Within r²SCAN, YZnGa5 (P4/mmm) is found to have a width of the hyperbolic frequency range of 0.00 eV and an average interband ε₂ between 800 and 2500 nm of 65.
LaPd$_{2}$Si$_{2}$ (P4/nmm) was studied in r²SCAN, where its width of the hyperbolic frequency range equals 0.00 eV and its average interband ε₂ between 800 and 2500 nm equals 31.
Within r²SCAN, Ni$_{7}$GaAs$_{2}$ (I4/mmm) is found to have a width of the hyperbolic frequency range of 0.00 eV and an average interband ε₂ between 800 and 2500 nm of 47.
MoRhPd2 (P4mm) was studied in r²SCAN, where its width of the hyperbolic frequency range equals 0.00 eV and its average interband ε₂ between 800 and 2500 nm equals 54.
BaAu$_{2}$Al$_{2}$ (I4/mmm) was studied in r²SCAN, where its width of the hyperbolic frequency range equals 0.00 eV and its average interband ε₂ between 800 and 2500 nm equals 32.
Within r²SCAN, VWMo$_{6}$ (Cmmm) is found to have a width of the hyperbolic frequency range of 0.00 eV and an average interband ε₂ between 800 and 2500 nm of 27.
Within r²SCAN, Mg2Pt4Zn3 (C2/m) is found to have a width of the hyperbolic frequency range of 0.00 eV and an average interband ε₂ between 800 and 2500 nm of 34.
Pt$_{5}$GaSn (P4/mmm) was studied in r²SCAN, where its width of the hyperbolic frequency range equals 0.00 eV and its average interband ε₂ between 800 and 2500 nm equals 29.
Within r²SCAN, NiRuGaAl (Pmmm) is found to have a width of the hyperbolic frequency range of 0.00 eV and an average interband ε₂ between 800 and 2500 nm of 19.
Mg$_{6}$Rh$_{5}$Au (Cmmm) was studied in r²SCAN, where its width of the hyperbolic frequency range equals 0.00 eV and its average interband ε₂ between 800 and 2500 nm equals 27.
Y2Al3Ge (Pmm2) was studied in r²SCAN, where its width of the hyperbolic frequency range equals 0.00 eV and its average interband ε₂ between 800 and 2500 nm equals 17.
CaLaMgAg (P4mm) was studied in r²SCAN, where its width of the hyperbolic frequency range equals 0.00 eV and its average interband ε₂ between 800 and 2500 nm equals 38.